Computed values

crystal	system	method	remark	result
the reaction CH2CHCC* → CHCHCC* + H* on Mo(111)	-	r²SCAN+rVV10//rev-vdW-DF2	not checked against measurements	energy change of the surface reaction, each species adsorbed on its own -0.33 eV
gas-phase reaction Al(C2H5)Cl2 → Al(CH2)Cl2 + CH3	-	a collision-limit estimate on PBE0-D3(BJ) with Lindemann falloff	not checked against measurements	log10 of the upper-bound rate coefficient in s⁻¹ (300 °C, 100 Pa N$_2$ buffer gas) -12.7
interstitial hydrogen in amorphous InGaZnO$_4$	charge -1, with H bonded to Zn at 1.62 Å, Ga at 1.68 Å, and 2.46 Å from the nearest O	r2SCAN	a learned potential made the glass; this method's wavenumbers just missed their lab check	highest H vibrational frequency in the harmonic approximation 1840 cm^-1; Bader charge of the hydrogen atom -0.44 e
SiH$_2$OC(CH$_3$)(CHC(CH$_3$)(O))* → acac* + SiH$_2$* on Ir(111)	acac: acetylacetonate	optB88-vdW//rev-vdW-DF2	not checked against measurements; a pose with a barely broken bond is lower	energy change of the surface reaction, each species adsorbed on its own 0.18 eV